Calculations on a substitutional molybdenum impurity at the chromium site in intermetallic HfCrRuAl (F-43m) (1 in 8) with DFT (PBEsol) yield an energy of substitution of 0.7 eV.
Calculations on a substitutional silver impurity at the palladium site in intermetallic Ca2PtPdSn4 (Amm2) (1 in 4) with DFT (PBEsol) yield an energy of substitution of 1.3 eV.
With optB88-vdW, we obtain for a substitutional tungsten impurity at the molybdenum site (next to 2 Mo, 6 Si and 4 Ta) in titanium molybdenum tantalum silicide (TiMo2TaSi4) (Pmm2) (1 in 8) (remark: doubtful: it includes the strain energy of another functional's geometry) an energy of substitution of 0.4 eV.
Calculations on a substitutional bismuth impurity at the tin site (site 2 of 2) in zirconium tin sulfide (Zr2Sn3S10) (P-3m1) (1 in 9) with DFT (r2SCAN) (remark: doubtful: it includes the strain energy of another functional's geometry) yield an energy of substitution of 1.4 eV.
With vdW-DF-C09, we obtain for a substitutional lead impurity at the copper site in T′-lanthanum cuprate (I4/mmm) (1 in 5) (remark: doubtful: it includes the strain energy of another functional's geometry) an energy of substitution of -0.1 eV.
Calculations on a substitutional scandium impurity at the tungsten site (next to 2 S and 4 Se) in ReW3SSe7 (P1) (1 in 6) with rVV10 (remark: doubtful: the cell's symmetry or starting geometry may have kept it from a lower structure) yield an energy of substitution of -1.2 eV.
Calculations on a substitutional platinum impurity at the palladium site (8-fold site) in intermetallic MgY2Pd3Al4 (P-4m2) (1 in 12) with MS-PBEl (remark: doubtful: it includes the strain energy of another functional's geometry) yield an energy of substitution of -0.6 eV.
Calculations on a substitutional selenium impurity at the sulfur site in palladium platinum sulfide (PdPt3S4) (P42/m) (1 in 16) with DFT (r2SCAN) yield an energy of substitution of 0.4 eV.
With vdW-DF3-opt2, we obtain for a substitutional silicon impurity at the aluminum site in ordered In0.5Al0.5As (P3m1) (1 in 9) (remark: doubtful: it includes the strain energy of another functional's geometry) an energy of substitution of 1.7 eV.
With OFR2, we obtain for a substitutional indium impurity at the aluminum site in yttrium aluminum nitride (Y3AlN) (Pm-3m) (1 in 8) (remark: doubtful: it includes the strain energy of another functional's geometry) an energy of substitution of -0.5 eV.
With DFT (r2SCAN), we obtain for a substitutional zinc impurity at the aluminum site (site 4 of 4) in intermetallic WMoPtAl9 (P312) (1 in 27) an energy of substitution of 0.2 eV.
With DFT (PBEsol), we obtain for a substitutional silicon impurity at the boron site in GaBNP (Pmc21) (1 in 8) an energy of substitution of 0.4 eV.
With DFT (PBEsol), we obtain for a substitutional nitrogen impurity at the phosphorus site in IrPTe (Pbca) (1 in 8) an energy of substitution of 3.5 eV.
With DFT (PBEsol), we obtain for Ge substituting for As (site 2 of 3) in In5PAs3Sb (C2) (1 in 9) an energy of substitution of 1.1 eV.
Calculations on a substitutional antimony impurity at the selenium site (next to 1 Cd, 1 Mg and 2 Zn) in magnesium cadmium zinc selenide (MgCdZn2Se4) (Cm) (1 in 16) with r2SCAN+rVV10 (remark: doubtful: it includes the strain energy of another functional's geometry) yield an energy of substitution of 2.9 eV.
Calculations on a substitutional iron impurity at the manganese site in MnSr2S2F2 (P-4m2) (1 in 4) with DFT (r2SCAN) yield an energy of substitution of 1.4 eV.
With optPBE-vdW, we obtain for Sb substituting for Pt in PtTe5 (Cmmm) (1 in 6) (remark: doubtful: it includes the strain energy of another functional's geometry) an energy of substitution of 0.7 eV.
With mBEEF, we obtain for a substitutional indium impurity at the silver site in intermetallic AgCu8 (I4/mmm) (1 in 5) (remark: doubtful: it includes the strain energy of another functional's geometry) an energy of substitution of -0.2 eV.
Calculations on a substitutional zirconium impurity at the scandium site in intermetallic Mg2Sc3Pd3 (P63/mcm) (1 in 12) with hybrid DFT (HSE06) yield an energy of substitution of 0.4 eV.
With MACE-MPA-0 (machine-learned potential), we obtain for a substitutional selenium impurity at the sulfur site (site 4 of 7) in cadmium zinc sulfide (CdZn6S7) (R3m) (1 in 21) an energy of substitution of 0.2 eV.
With rVV10, we obtain for a substitutional bismuth impurity at the tungsten site (next to 6 Se) in MoW3Se3Te5 (P3m1) (1 in 9) an energy of substitution of 2.3 eV.
With DFT (PBEsol), we obtain for a substitutional iron impurity at the titanium site (6-fold site) in titanium copper oxide (Ti4Cu2O) (Fd-3m) (1 in 16) an energy of substitution of 0.7 eV.
Calculations on a substitutional zirconium impurity at the yttrium site (10-fold site) in yttrium nickel germanide (Y2NiGe6) (Pm) (1 in 8) with PET-OMat-S (machine-learned potential) yield an energy of substitution of 0.5 eV.
Calculations on a substitutional aluminum impurity at the cadmium site (site 2 of 4) in Cd4Mg2S5Se (Cm) (1 in 12) with hybrid DFT (HSE06) (remark: doubtful: it includes the strain energy of another functional's geometry) yield an energy of substitution of 0.6 eV.
With DFT (PBEsol), we obtain for a substitutional sodium impurity at the lithium site in rubidium lithium cadmium fluoride (Rb2LiCdF6) (Fm-3m) (1 in 4) an energy of substitution of 0.5 eV.
With PET-MAD-S 1.6 (machine-learned potential), we obtain for Ga substituting for In in Y4InS2 (P21/m) (1 in 4) an energy of substitution of -0.1 eV.
With DFT (LDA), we obtain for a substitutional sodium impurity at the titanium site in cubic Laves phase Cr2Ti (1 in 8) (remark: doubtful: it includes the strain energy of another functional's geometry) an energy of substitution of 4.9 eV.
Calculations on Al substituting for B in Mg2Rh5GaB2 (P4/mbm) (1 in 8) with DFT (r2SCAN) yield an energy of substitution of 0.8 eV.
Calculations on a substitutional mercury impurity at the cadmium site (site 1 of 4) in Cd4Mg3Se2Te5 (P1) (1 in 8) with rSCAN (remark: doubtful: it includes the strain energy of another functional's geometry) yield an energy of substitution of 0.8 eV.
With PET-OMAD-S (machine-learned potential), we obtain for Se substituting for Te in CuInSiTe4 (I-4) (1 in 20) an energy of substitution of -0.4 eV.
With hybrid DFT (HSE06), we obtain for Al substituting for In (site 3 of 3) in Sc3In5 (Cmmm) (1 in 20) an energy of substitution of 0.1 eV.
With hybrid DFT (HSE06), we obtain for a substitutional molybdenum impurity at the titanium site in titanium disulfide (I41/amd) (1 in 8) (remark: doubtful: it includes the strain energy of another functional's geometry) an energy of substitution of 3.3 eV.